First-principles data

AgNi$_{4}$PtRh$_{3}$ (space group Cm) was studied in DFT-HSE06 (remark: doubtful: the cell isn't fully relaxed), where its computed band gap equals 0.00 eV.
the (100) AlAu$_{2}$Ca$_{2}$ surface (space group C2/c) (4.9 Å thick film) was studied in PET-OMat-S (machine-learned potential), where its γ$_{surf}$ equals 0.62 J/m².
A neutral selenium vacancy (next to 1 Ta and 2 Zr) in a sheet of ordered Hf$_{0.5}$Zr$_{0.5}$TaSe$_{4}$ (vs. pure elements, 36 atoms/cell) was studied in DFT-r2SCAN, where its energy of formation equals 2.56 eV.
A 2D sheet of NpO$_{5}$Se was studied in PBEsol+U, where its electron affinity χ equals 4.65 eV.